Calculated properties

(001)-oriented TaW₆ surface (space group C2/m), 7.0 Å thick layer; PBE (remark: doubtful: it includes the strain energy of another functional's geometry); surface energy per unit area: 3.99 J m⁻²
(111)-oriented gold surface, 16.8 Å thick layer; EAM (force field); surface energy per unit area: 0.79 J m⁻²; vs measured: Au (fcc, Fm-3m): mean surface energy = 1.4 J/m²
(112̄0)-oriented In₂AlSbAs₂ surface (space group P3m1), 8.7 Å thick layer; r2SCAN (remark: doubtful: it includes the strain energy of another functional's geometry); surface energy per unit area: 0.47 J m⁻²
(001)-oriented ε-iron monosilicide surface (space group P2₁3), 4.5 Å thick layer; MACE-MPA-0 (machine-learned potential); surface energy per unit area: 1.98 J m⁻²